Computed values

Compound  Symmetry  Theory  Remark  Energy of formation [eV/atom]
Li<sub>2</sub>RhInO<sub>4</sub>  P-3m1  SCAN  -  -1.60
AuBe  R-3m  PET-MAD-S 1.6 (machine-learned potential)  doubtful: it relaxed to a cell whose proportions differ from the given one's by over 8%  0.09
WTa<sub>3</sub>Se<sub>4</sub>Te<sub>4</sub>  P3m1  LDA  doubtful: it includes the strain energy of another functional's geometry  -0.43
vanadium(V) sulfide  Pmmn  PBE  -  -0.52
WMo5N6  C2/m  LDA  doubtful: it includes the strain energy of another functional's geometry  -0.79
SrCaNb2O6  P4/mmm  MACE-MPA-0 (machine-learned potential)  -  -2.86
RuMn<sub>3</sub>Se<sub>8</sub>  R-3  PBEsol  doubtful  -0.39
W2Mo2SSe7  P3m1  PBE  doubtful: it includes the strain energy of another functional's geometry  -0.61